First-principles data

Formula  Space group  Functional  Remark  Formation energy [eV/atom]
La4Zn2O  I4/mmm  HSE  doubtful: it includes the strain energy of another functional's geometry  -0.99
Tl6SePo2  C2/m  GGA-PBEsol  -  -0.15
ordered Sn0.5Ge0.5Bi2Se4  Cm  r2SCAN+D3(BJ)  -  -0.38
Cu3AgBi2O6  P2_1/c  AM05  doubtful: it includes the strain energy of another functional's geometry  -0.67
Tl2VClF5  I4mm  r²SCAN  -  -2.44
ordered Sr0.75Ca0.25O3  C2  GGA-PBEsol  -  -1.47
Sc6Ag5Sn  Immm  HSE  doubtful: it includes the strain energy of another functional's geometry  -0.38
MgZnSnO4  Imma  SevenNet-0 (machine-learned potential)  -  -1.91